crystal  symmetry  case  functional  remark  highest Γ-point phonon frequency [cm⁻¹]  measured
Zr3Mn2Pd  #123  -  SevenNet-0 (machine-learned potential)  without LO-TO splitting  220  -
Li3AuSe2  #167  -  MACE-MPA-0 (machine-learned potential)  without LO-TO splitting  283  -
cobalt disilicide  #140  pressure: 6 GPa  PET-OMAD-S (machine-learned potential)  without LO-TO splitting  449  -
beta-WB  Cmcm  -2.4% uniaxial strain along [010]  hybrid DFT (HSE06)  without LO-TO splitting  652  -
MgSc2GeO6  #164  under biaxial strain of +1.6% in the (0001) plane  LDA+SOC  without LO-TO splitting  796  -
cubic perovskite BaMoO3  #221  -  PBEsol+U  without LO-TO splitting  562  -
chromium diboride  #194  -  hybrid DFT (HSE06)  without LO-TO splitting  1074  -
Ca6SnS8  Fm-3m  -  DFT (PBEsol)  without LO-TO splitting  284  -
HfPS  #129  -  optB86b-vdW  without LO-TO splitting  359  -
Cu2TlBSe4  I-4  -  SG4  without LO-TO splitting  529  -
Cd5ZnS4Se2  P3m1  -  DFT (r2SCAN)  without LO-TO splitting  320  -
Mn2Co3Tl  #65  -  PET-OMat-S (machine-learned potential)  without LO-TO splitting  276  -
barium orthogermanate  #139  -  MACE-MPA-0 (machine-learned potential)  without LO-TO splitting  510  -
La6Sb3Se2S  #12  ε_[010] = +3%, uniaxial  CHGNet 0.3.0 (machine-learned potential)  without LO-TO splitting  175  -
Cu2ZnSiSe2Te2  #5  -  PET-OMat-S (machine-learned potential)  without LO-TO splitting  360  -
CaGa2SiN4  #121  -  SevenNet-l3i5 (machine-learned potential)  without LO-TO splitting  794  -
KCl2F  P4/mmm  on the lattice of RbCl2F  DFT (PBEsol)  without LO-TO splitting  439  -
HfAg2In  #216  -  PET-OMAD-S (machine-learned potential)  without LO-TO splitting  155  -
NaBiHf2O6  #44  ε_[001] = +2%, uniaxial  DFT (r2SCAN)  without LO-TO splitting  795  -
Nb2VMn  Fm-3m  -  MACE-MPA-0 (machine-learned potential)  without LO-TO splitting  216  -
scandium monogermanide  #63  -  DFT (PBEsol)  without LO-TO splitting  267  -
ordered Ge2.5Si0.5N4  #216  under biaxial strain of -0.75% in the (111) plane  DFT (PBEsol)  without LO-TO splitting  873  -
Ba2BiSbO6  #148  lattice parameters set to Sr2BiSbO6 values  DFT (PBEsol)  without LO-TO splitting  713  -
Cr2Ta2C3  #12  under biaxial strain of +1% in the (010) plane  DFT (r2SCAN)  without LO-TO splitting  735  -
Rb4TlF5  I4  -  DFT (r2SCAN)  without LO-TO splitting  209  -
Ga3AlAs2Sb2  #25  -  hybrid DFT (HSE06)  without LO-TO splitting  359  -
ScGaAl2N4  #65  under biaxial strain of +2% in the (100) plane  DFT (PBEsol)  without LO-TO splitting  705  -
BaPdTe  #216  lattice parameters set to CaPdTe values  DFT (r2SCAN)  without LO-TO splitting  170  -
β′-molybdenum trioxide  -  under +2.25% shear between [010] and [001]  DFT (r2SCAN)  without LO-TO splitting  1028  unstrained MoO3 (α, orthorhombic, Pnma): highest zone-centre phonon = 995 cm⁻¹ (powder, Raman-active modes only, Raman scattering)
CdIrF6  R-3  -  HISS  without LO-TO splitting  677  -
ordered ZrIn0.5Ga0.5  #123  -  DFT (r2SCAN)  without LO-TO splitting  222  -
ordered Al0.5Sc0.5N  #12  under biaxial strain of -1.5% in the (100) plane  DFT (PBEsol)  without LO-TO splitting  782  -